Computed values

r²SCAN + SOC predicts that VAs2 (vanadium diarsenide) (C2/m) (remark: The undoped crystal's own electrons and holes change the coefficient by 10 μV/K or more up to 10²¹ per cm³ at 300 K, up to 10²¹ at 600 K and up to 10²¹ at 900 K, and the second set's often at heavier doping and lower temperature too. Those values, of which some even have their sign reversed, hang on the overlap, and on giving electrons and holes the same relaxation time. r2SCAN can close a real gap. HSE06 gives these bands no gap) has a Seebeck coefficient α (undoped, direction of maximum σ, T = 300 K) of -48 μV K⁻¹, a Seebeck coefficient α (undoped, direction of maximum σ, T = 600 K) of -68 μV K⁻¹, a Seebeck coefficient α (undoped, direction of maximum σ, T = 900 K) of -60 μV K⁻¹, an undoped Seebeck coefficient along the second-best conducting direction at room temperature of -9 μV K⁻¹, an undoped Seebeck coefficient along the second-best conducting direction at 600 K of -5 μV K⁻¹ and an undoped Seebeck coefficient along the second-best conducting direction at 900 K of 8 μV K⁻¹.

r²SCAN + SOC gives AgBSe2 (P-1) (remark: The undoped crystal's own electrons and holes change the coefficient by 10 μV/K or more up to 10¹⁸ per cm³ at 900 K, and the second set's often at heavier doping and lower temperature too. Those values hang on the gap, and on giving electrons and holes the same relaxation time. r2SCAN usually makes a gap too narrow. HSE06 gives these bands a gap of 1.67 eV) an intrinsic Seebeck coefficient at 600 K of -330 μV K⁻¹ and an intrinsic Seebeck coefficient at 900 K of -215 μV K⁻¹.

r²SCAN + SOC gives L12 Pt3Zr (remark: The undoped crystal's own electrons and holes change the coefficient by 10 μV/K or more up to 10²⁰ per cm³ at 300 K, up to 10²⁰ at 600 K and up to 10²⁰ at 900 K, and the second set's often at heavier doping and lower temperature too. Those values, of which some even have their sign reversed, hang on the overlap, and on giving electrons and holes the same relaxation time. HSE06 gives these bands no gap) an intrinsic Seebeck coefficient at room temperature of -12 μV K⁻¹, an intrinsic Seebeck coefficient at 600 K of -20 μV K⁻¹ and an intrinsic Seebeck coefficient at 900 K of -24 μV K⁻¹.

r²SCAN + SOC predicts that CaCu4As2 (R-3m) (remark: The undoped crystal's own electrons and holes change the coefficient by 10 μV/K or more up to 10²¹ per cm³ at 300 K, up to 10²¹ at 600 K and up to 10²¹ at 900 K, and the second set's often at heavier doping and lower temperature too. Those values, of which some even have their sign reversed, hang on the overlap, and on giving electrons and holes the same relaxation time. r2SCAN can close a real gap. HSE06 gives these bands no gap) has an intrinsic Seebeck coefficient at room temperature of -10 μV K⁻¹, an intrinsic Seebeck coefficient at 600 K of -18 μV K⁻¹ and an intrinsic Seebeck coefficient at 900 K of -22 μV K⁻¹.